Computed values

one carbon atom introduced into the amorphous Ta50C25N25 structure, one cell, lowest-energy site, 5 × Ta at 2.07, 2.28, 2.31, 2.35, 2.44 Å, zero-point energy not included by PBEsol on rescaled r2SCAN geometries (remark: not checked against measurements; a most stable site has a host atom moved to another place, and a lower one may have been missed; a learned potential made the glass) => solution energy at the most stable site per atom, relative to diamond -0.14 eV
sphalerite ZnTe, Ir_Zn defect by DD-RSH-CAM (remark: spin-orbit coupling matters here, and is left out; less sure for a partly filled d or f shell; a charge may not be stable) => (2+/+) CTL above the VBM 0.06 eV, (2+/+) CTL below the CBM 2.75 eV, (−/2−) CTL above the VBM 2.69 eV, (−/2−) CTL below the CBM 0.12 eV